Calculated properties

The H_i-Sc_Hf complex in monoclinic hafnium oxide (spin-1/2 center with charge +1 and roughly C1 symmetry) was studied in PBEsol on HSE06 geometries, where its total spin-up minus spin-down population of the H atoms equals 0.00 electrons, its total spin-up minus spin-down population of the Hf atoms equals -0.04 electrons, its total spin-up minus spin-down population of the O atoms equals 1.05 electrons and its total spin-up minus spin-down population of the Sc atoms equals -0.01 electrons.